Computed values

Crystal & Space group & System & Method & Remark & Result \\
\hline
cubic magnesium oxide & Fm$\bar{3}$m & interstitial Cl diffusion, path: the lowest for long-range travel, charge +1 & PBEsol & not checked against measurements & migration barrier 1.68 eV; migration volume (positive if pressure raises the barrier) -0.7 Å³; slope of the migration barrier with tensile biaxial strain in the (001) plane (minimum over orientations) -140 meV/%; slope of the migration barrier with tensile biaxial strain in the (001) plane (maximum over orientations) 85 meV/%; slope of the migration barrier with tensile strain under uniaxial stress along [110] (minimum over orientations) -129 meV/%; slope of the migration barrier with tensile strain under uniaxial stress along [110] (maximum over orientations) 40 meV/% \\
amorphous Si$_3$N$_4$ with 4.3×10¹⁴ cm⁻² NH$_2$ and 4.3×10¹⁴ cm⁻² NH & - & reaction RuCpEt(CO)2 → RuC9H10O2* (in which the surface's Si-N bond parts; RuCpEt(CO)2 = dicarbonyl(cyclopentadienyl)(ethyl)ruthenium), 1.16 nm² cell, gas at 10 Pa & transition-state theory on HSE06-D3(BJ)//r²SCAN+rVV10 & r2SCAN+rVV10 missed its lab check on sticking probabilities; its edge-sharing tetrahedra may be unusually reactive; one patch of a glass that a learned potential made; the product can fall back, so it assumes a further step that takes 1 s; the slab has a lower form & log10 of the net rate per site in s⁻¹, ignoring competing reactions (150 °C) -6.7; log10 of the net rate per site in s⁻¹, ignoring competing reactions (250 °C) -6.9; log10 of the net rate per site in s⁻¹, ignoring competing reactions (350 °C) -8.2; log10 of the net rate per site in s⁻¹, ignoring competing reactions (450 °C) -9.2 \\